DFT results

θ-Al2O3, Si dopant on an Al site next to a Si dopant on an Al site, charge +1, spin 1/2, on the Al site with 4 O at a mean 1.77 Å and the Al site with 4 O at a mean 1.77 Å, about Cs symmetry, nucleus: Al with 6 O at 1.86 to 2.06 Å, 3.43 Å from the atom with the most spin, mean of 2 alike
functional: DD-PBE0 on HSE06 geometries
remark: this charge is never the stable one; the isotropic part lacks core polarization
a_iso(²⁷Al): 17.6 MHz
axial part b of the aluminum-27 hyperfine interaction (A∥ = A_iso + 2b): 1.29 MHz

wurtzite AlN [P63mc, no. 186], Zn dopant on an Al site next to a Be dopant on an Al site, charge -1, spin 1/2, about Cs symmetry, nucleus: Al with 4 N at 1.87 to 1.90 Å, 1.9 Å from the atom with the most spin, mean of 2 alike
functional: DFT-HSE06
remark: the isotropic part lacks core polarization
a_iso(²⁷Al): -25.6 MHz
axial part b of the aluminum-27 hyperfine interaction (A∥ = A_iso + 2b): 0.92 MHz